RbKCa$_{2}$P$_{2}$ (P4/nmm) | r²SCAN+rVV10 | net magnetic moment 0.00 μB per atom
CeIrSi$_{2}$ (Cmcm) | GGA-PBE | volume 18.6 Å³ per atom
ordered Hg$_{0.5}$Cd$_{0.5}$Se (P$\bar{4}$m2) | r²SCAN+rVV10 | formation energy -0.47 eV per atom
CaFe$_{4}$O$_{6}$ (Cmcm) | r²SCAN+U | density 5.11 g/cm³ | energy above competing phases 22 meV/atom
RbScSe$_{2}$ (R$\bar{3}$m) | r²SCAN+rVV10 | energy to give off solid Se 3.57 eV per Se atom | mass that the first step gives off as Se 13.7 %
KPbCl$_{5}$ (R32) | r²SCAN+rVV10 | computed band gap 1.84 eV
Y(OH)F2·H2O (Pbcm) | r²SCAN+rVV10 | formation energy -2.51 eV per atom
Au2Ga (Cmc21) | r²SCAN | net magnetic moment 0.00 μB per atom
CuAu$_{2}$TaSe$_{4}$ (P$\bar{4}$2m) | r²SCAN+D4 | volume 25.6 Å³ per atom
UIr$_{3}$Si$_{2}$ (P6/mmm) | GGA-PBE | largest atomic moment 2.14 μB | magnetisation 0.26 T | size of the spin polarisation at Fermi level 64 % | lead of parallel spins over the best other order 10 meV per magnetic atom
GdCuOSe (P4/nmm) | r²SCAN | density 7.85 g/cm³ | energy above competing phases -3 meV/atom | cohesive energy 5.47 eV/atom
MnF4 (I41md) | r²SCANh | largest atomic moment 2.36 μB | magnetisation 0.62 T | lead of parallel spins over the best other order 1 meV per magnetic atom